Calculated properties

r²SCAN+rVV10//rev-vdW-DF2 run on the reaction Zr(CH3)* → Zr* + CH3* on Si-terminated ZrSi2(021) (axes c < a < b) (remark: the same calculation in rev-vdW-DF2 missed its lab check; an earlier saddle may be higher) finished: activation energy from the adsorbed reactant = 0.20 eV